## Pb6S5Se (P-3m1), neutral selenium antisite on the sulfur site (site 2 of 3), 36-atom cell, from the pure elements
PBEsol results
formation energy E_f: 0.1 eV

## Heusler MnFe2Al (Fm-3m), neutral Fe-on-Mn antisite, 32-atom cell, from the pure elements
PBE results
formation energy E_f: 0.3 eV

## La2TaAsO8 (Cm)
revPBE results
calculated band gap: 1.7 eV

## NiCuAl2 (P4/mmm)
LDA results
formation enthalpy: -0.5 eV per atom

## Ag3In2BiO6 (010) (C2/m), 10.2 Å film
PBEsol+D3(BJ) results
conduction band minimum below the vacuum level: 3.4 eV

## Hf2Zr2C3 (R3m)
PBE results
remark: doubtful: it includes the strain energy of another functional's geometry
formation enthalpy: -0.8 eV per atom

## GaAl2PAs2 (P3m1), Ge substituting for As (next to 4 Al), 1 in 8
PBEsol results
unit-cell parameter a: 3.949 Å
unit-cell edge length c: 9.798 Å
⟨d_NN⟩ (dopant site, 4-fold coordination): 2.450 Å
relative change in volume per atom: 0.316 %

## BeAlB (110) (F-43m), 8.7 Å film
PBE+D3(BJ) results
average DOS within approximately ±0.2 eV of the Fermi level: 0.110 states/eV per atom

## Bi2Te2S (R-3m), freestanding sheet, 3 layers
LDA results
ionization energy: 5.2 eV

## CsMgCl3, (11-20) film, about 7 Å thick (on the ordered crystal's own axes)
PBE0@PBE results
calculated band gap: 6.7 eV

## IrO2 (100) (P4_2/mnm), 6.8 Å film
MACE-MPA-0 (machine-learned potential) results
surface energy: 1.7 J/m2

## pyrite-type TiO2 (Pa-3)
HSE03 results
calculated band gap: 2.5 eV
expt.: TiO2 (phase not stated): band gap 3.22 eV

## LiCaHSiO4 (P2_1)
r2SCAN results
calculated band gap: 5.6 eV

## HfSnO4 (Cmmm), neutral vacant oxygen site (next to 1 Hf and 2 Sn), 24-atom cell
PBEsol results
mean outward NN displacement Δr around the defect: -0.061 Å
maximum atomic displacement in the host lattice: 0.169 Å

## CdHg3Se2Te2 (Cmm2), antimony on the tellurium site, 1 in 8
r2SCAN results
calculated energy of the lowest unoccupied state relative to the highest occupied state: 0.000 eV

## CoNiSi4 (001) (C2/m), 12.8 Å film
SevenNet-0 (machine-learned potential) results
surface energy: 1.2 J/m2